Relaxed structures from a DFT study of the aqueous cleavage of the Si-N bond of Si(OH)3-NHSi(NH2)3 (a cluster model of silicon nitride) by OH⁻; 3 further explicit waters

They can include metastable forms and fragments. Learned potentials proposed many of the starting structures.

The reactants' complex (17 H, 4 N, 7 O and 2 Si atoms, charge -1, singlet), relaxed in B3LYP-D4 in a continuum of water:
30
pbc="F F F"
N -0.413 -2.486 -0.899
Si -0.954 -0.982 -0.204
N -0.572 -1.119 1.482
N -2.63 -0.547 -0.212
N -0.11 0.187 -1.132
Si 0.21 1.885 -1.016
O -0.584 2.602 -2.303
O -0.19 2.524 0.383
O 1.825 2.062 -1.401
O 3.105 0.354 0.411
O 2.389 -2.23 -0.464
O -2.663 1.993 1.226
O 1.104 1.079 2.202
H -0.494 -2.588 -1.911
H -0.758 -3.34 -0.46
H -1.329 -0.993 2.151
H 0.012 -1.903 1.772
H -3.283 -1.157 0.28
H -3.033 -0.276 -1.109
H 0.49 -0.252 -1.832
H 2.659 -2.907 0.176
H -2.775 1.118 0.788
H 2.404 1.51 -0.823
H 2.839 -0.547 0.117
H 1.417 -2.387 -0.608
H 2.458 0.585 1.123
H -1.74 2.253 0.934
H -0.593 3.57 -2.303
H 0.558 0.267 2.052
H 0.651 1.725 1.581

The products' complex (17 H, 4 N, 7 O and 2 Si atoms, charge -1, singlet), relaxed in B3LYP-D4 in a continuum of water:
30
pbc="F F F"
N -1.921 -0.364 -2.942
Si -0.695 -0.416 -1.745
N 0.826 0.022 -2.469
N -0.302 -1.909 -0.934
N -1.252 0.615 -0.487
Si 2.062 0.157 1.071
O 1.875 -1.466 0.789
O 2.483 0.887 -0.358
O 3.391 0.307 2.056
O 0.789 0.812 1.761
O 0.203 3.349 1.391
O -0.799 -0.644 3.229
O -2.884 -0.841 1.376
H -1.74 -0.737 -3.871
H -2.897 -0.505 -2.684
H 1.401 -0.746 -2.821
H 0.798 0.751 -3.184
H 0.055 -2.66 -1.528
H -1.047 -2.296 -0.352
H -1.685 1.494 -0.765
H 1.098 -1.682 0.202
H 1.918 0.637 -1.139
H 4.23 -0.026 1.706
H 0.082 3.445 0.436
H 0.443 2.379 1.519
H -0.615 0.775 0.303
H -0.164 -0.072 2.682
H -1.003 -0.116 4.014
H -2.44 -0.34 0.649
H -2.211 -0.81 2.095

An intermediate (17 H, 4 N, 7 O and 2 Si atoms, charge -1, singlet), relaxed in B3LYP-D4 in a continuum of water:
30
pbc="F F F"
N -0.386 2.167 0.408
Si -0.273 1.173 -1.017
N -1.897 1.129 -1.635
N 1.007 1.86 -1.959
N 0.139 -0.469 -0.767
Si 1.529 -1.284 -0.064
O 2.65 0.049 -0.412
O 1.925 -1.14 1.609
O 2.489 -2.379 -0.952
O -1.678 -1.786 1.845
O -0.148 0.432 2.673
O 0.432 -2.64 0.36
O -3.496 -0.4 0.22
H -1.28 2.623 0.585
H 0.365 2.835 0.58
H -2.05 0.554 -2.465
H -2.357 2.028 -1.779
H 1.211 1.443 -2.866
H 1.075 2.875 -2.026
H -0.692 -1.056 -0.722
H 2.291 0.749 -0.993
H 2.627 -0.482 1.716
H 3.25 -1.919 -1.334
H -1.268 -0.986 2.245
H 0.614 -0.13 2.403
H -0.257 1.051 1.904
H -0.932 -2.162 1.303
H 0.9 -3.37 0.788
H -2.951 0.145 -0.399
H -2.843 -0.91 0.752

An intermediate (17 H, 4 N, 7 O and 2 Si atoms, charge -1, singlet), relaxed in B3LYP-D4 in a continuum of water:
30
pbc="F F F"
N -0.43 -2.629 -0.561
Si 0.232 -1.464 0.522
N 0.028 -2.071 2.107
N 1.767 -1.062 -0.158
N -0.697 0.06 0.515
Si 0.094 1.827 1.26
O -1.49 2.096 1.778
O 0.783 3.241 2.001
O 1.062 0.807 2.18
O -2.203 -1.177 -2.424
O -0.888 1.14 -2.198
O 0.485 2.268 -0.286
O 1.364 -0.106 -2.869
H 0.159 -2.989 -1.311
H -1.016 -3.374 -0.187
H 0.258 -3.043 2.302
H 0.268 -1.474 2.895
H 2.399 -1.846 -0.325
H 2.282 -0.319 0.314
H -1.564 -0.089 1.04
H -1.57 2.921 2.279
H 0.671 4.043 1.473
H 1.692 1.292 2.732
H -1.672 -1.718 -1.799
H -1.318 1.841 -2.707
H 0.516 0.406 -2.723
H -0.028 1.845 -1.054
H -1.75 -0.282 -2.39
H 1.563 -0.446 -1.966
H -0.997 0.303 -0.442
